According to r2SCAN+rVV10, La4CoBiSb in Cmcm has a La–Co nearest-neighbor distance of 2.48 Å, a La–Sb nearest-neighbor distance of 3.31 Å and a La–Bi nearest-neighbor distance of 3.33 Å.
At the r2SCAN+rVV10 level, BaIn3Bi4 in C2/m shows a closest In–In contact distance of 2.94 Å, an In–Bi nearest-neighbor distance of 2.97 Å and a Ba–Bi nearest-neighbor distance of 3.76 Å.
According to r2SCAN+U, K4MnMo4O15 in P-3 has a Mo–O nearest-neighbor distance of 1.74 Å, a Mn–O nearest-neighbor distance of 2.12 Å and a K–O nearest-neighbor distance of 2.64 Å.
At the r²SCAN level, YMgZn2Ga2 in P-3m1 shows a Zn–Ga nearest-neighbor distance of 2.49 Å, a Mg–Zn nearest-neighbor distance of 2.92 Å and an Y–Ga nearest-neighbor distance of 3.05 Å.
At the r²SCAN level, Sr7Pd4O15 in Pc shows a Pd–O nearest-neighbor distance of 1.95 Å and a Sr–O nearest-neighbor distance of 2.37 Å.
According to r²SCAN, Nb6NiAl2 in P-62m has a Nb–Ni nearest-neighbor distance of 2.49 Å and a Nb–Al nearest-neighbor distance of 2.73 Å.
According to r2SCAN+rVV10, AuAlS2 in C2/c has an Al–S nearest-neighbor distance of 2.25 Å and an Au–S nearest-neighbor distance of 2.31 Å.
According to r2SCAN+U, Sr2CoTiO6 in Fm-3m has a Co–O nearest-neighbor distance of 1.88 Å, a Ti–O nearest-neighbor distance of 1.95 Å and a Sr–O nearest-neighbor distance of 2.71 Å.
At the r2SCAN+U level, LuVF6 in C2/m shows a V–F nearest-neighbor distance of 1.94 Å and a Lu–F nearest-neighbor distance of 2.13 Å.
According to r²SCAN, SmZnTl in P63/mmc has a Zn–Tl nearest-neighbor distance of 2.69 Å and a Sm–Zn nearest-neighbor distance of 3.30 Å.
According to r²SCAN, NaH3As2O7 in C2/m has a H–O nearest-neighbor distance of 0.97 Å, an As–O nearest-neighbor distance of 1.62 Å and a Na–O nearest-neighbor distance of 2.29 Å.
At the r²SCAN level, TlTaO4 in P2/c shows a Ta–O nearest-neighbor distance of 1.89 Å and a Tl–O nearest-neighbor distance of 2.21 Å.
According to r²SCAN, Ti7GaN2 in Fm-3m has a Ti–N nearest-neighbor distance of 2.06 Å, a Ti–Ga nearest-neighbor distance of 2.92 Å and a closest Ti–Ti contact distance of 2.92 Å.
According to r²SCAN, TiVRh in Cmmm has a Ti–Rh nearest-neighbor distance of 2.61 Å and a closest V–V contact distance of 2.61 Å.
At the r²SCAN level, Na2LiPt2O6 in C2/m shows a Pt–O nearest-neighbor distance of 2.00 Å, a Li–O nearest-neighbor distance of 2.08 Å and a Na–O nearest-neighbor distance of 2.35 Å.
At the r²SCAN level, Ca2PtSn2 in C2/m shows a Pt–Sn nearest-neighbor distance of 2.67 Å, a Ca–Pt nearest-neighbor distance of 3.18 Å and a Ca–Sn nearest-neighbor distance of 3.22 Å.
At the r²SCAN level, LaCu2SiP in I4mm shows a Si–P nearest-neighbor distance of 2.34 Å, a Cu–Si nearest-neighbor distance of 2.38 Å and a La–P nearest-neighbor distance of 3.13 Å.
At the r²SCAN level, HfFe4Ga in F-43m shows a closest Fe–Fe contact distance of 2.42 Å, a Fe–Ga nearest-neighbor distance of 2.85 Å and a Hf–Fe nearest-neighbor distance of 2.85 Å.
According to r2SCAN+rVV10, Sn2AsSe4 in Cc has an As–Se nearest-neighbor distance of 2.44 Å and a Sn–Se nearest-neighbor distance of 2.73 Å.
At the r²SCAN level, LiAgCl2 in I-42d shows a Li–Cl nearest-neighbor distance of 2.36 Å and an Ag–Cl nearest-neighbor distance of 2.60 Å.
At the r2SCAN+U+rVV10 level, MnHCl3 in P-1 shows a H–Cl nearest-neighbor distance of 1.33 Å and a Mn–Cl nearest-neighbor distance of 2.47 Å.
According to r²SCAN, MgZr2Cu2 in P42/mnm has a closest Cu–Cu contact distance of 2.57 Å, a Zr–Cu nearest-neighbor distance of 2.69 Å and a Mg–Cu nearest-neighbor distance of 2.92 Å.
At the r2SCAN+rVV10 level, BaScTe3 in Pnma shows a Sc–Te nearest-neighbor distance of 2.85 Å and a Ba–Te nearest-neighbor distance of 3.49 Å.
According to r2SCAN+rVV10, NH4Sn(C2O4)F in P21/c has a N–H nearest-neighbor distance of 1.03 Å, a C–O nearest-neighbor distance of 1.23 Å, a H–F nearest-neighbor distance of 1.77 Å and a Sn–F nearest-neighbor distance of 2.06 Å.
According to r²SCAN, AuAsOSe in P21 has an As–O nearest-neighbor distance of 1.79 Å and an Au–Se nearest-neighbor distance of 2.41 Å.
At the r²SCAN level, Ni2Cu3Ga8 in Cmmm shows a Ni–Ga nearest-neighbor distance of 2.37 Å and a Cu–Ga nearest-neighbor distance of 2.52 Å.
At the r²SCAN level, YCu4Al8 in I4/mmm shows a Cu–Al nearest-neighbor distance of 2.54 Å, a closest Al–Al contact distance of 2.65 Å and an Y–Al nearest-neighbor distance of 3.04 Å.
At the r2SCAN+rVV10 level, BaSrAsI in R3m shows a Sr–As nearest-neighbor distance of 3.11 Å, a Ba–As nearest-neighbor distance of 3.21 Å and a Sr–I nearest-neighbor distance of 3.54 Å.
According to r2SCAN+rVV10, Fr2PbTe2 in Ibam has a Pb–Te nearest-neighbor distance of 3.14 Å and a Fr–Te nearest-neighbor distance of 3.89 Å.
According to r²SCAN, MgTi2Ir2 in P4/mbm has a Ti–Ir nearest-neighbor distance of 2.61 Å and a Mg–Ir nearest-neighbor distance of 2.87 Å.
According to r2SCAN+rVV10, Sr3CrP3 in Cmce has a Cr–P nearest-neighbor distance of 2.34 Å and a Sr–P nearest-neighbor distance of 3.00 Å.
At the r²SCAN level, La2CoNi2 in C2/m shows a Co–Ni nearest-neighbor distance of 2.30 Å, a La–Ni nearest-neighbor distance of 2.95 Å and a La–Co nearest-neighbor distance of 3.02 Å.